First-principles data

## Zr2Ta3Ir (P63/mmc), (0001) surface, ending in half a plane of Zr over 3 Ta
DFT (r2SCAN) results
work function: 3.71 eV

## topaz-type Al2GeO4F2, point defect H_i, in the growth regime where the defect forms most readily
r²SCAN with HSE06 band edges results
formation energy with Fermi level in mid gap: 1.05 eV

## Zn2SeS(01-18) slab (R3m), terminated by Zn2SeS over Zn2SeS, from the bulk band edges
hybrid DFT (HSE06) results
electron affinity: 3.70 eV

## CaFe2O4-type Co2CaO4
DFT (r2SCAN) results
formation energy: -1.91 eV per atom